Simulation summary

| Compound | Space group | System | Method | Remark | Principal ¹H hyperfine value (smallest in size) [MHz] | Principal ¹H hyperfine value (middle in size) [MHz] | Principal ¹H hyperfine value (largest in size) [MHz] |
|---|---|---|---|---|---|---|---|
| HfZrO4 | Pc | pair made of a hydrogen interstitial and strontium at the hafnium position, polar orthorhombic phase, Hf and Zr in alternate (001) planes, charge 0, spin 1/2, about C1 symmetry, nucleus: H with 1 O at 0.97 Å, 1 Zr at 2.42 Å, 1 Hf at 2.43 Å and 1 Sr at 2.81 Å, part of the defect, 3.95 Å from the atom with the most spin | hybrid DFT (HSE06) | this charge is never the stable one | -0.93 | -1.02 | 1.82 |